Calculated properties

When an SnS-type monolayer of SiGeTe2 (Si and Te above, Ge and Te below) (in a form that is relaxed from a start with the two planes slid opposite ways, and the metals close together between the chalcogens, on the polar form's lattice) is calculated with DFT (PBEsol) (remark: not checked against measurements; the gap closes, so it's sensitive to the k-mesh), the energy relative to the polar phase is -139.73 meV per 4-atom cell.
When 1L-SnTe in the SnS-type phase (at -1% biaxial strain, in a form that is relaxed from a start with the two planes slid opposite ways, and the metals close together between the chalcogens, on the polar form's lattice) is calculated with r2SCAN+rVV10 (remark: not checked against measurements), the energy relative to the polar phase is 144.48 meV per 4-atom cell.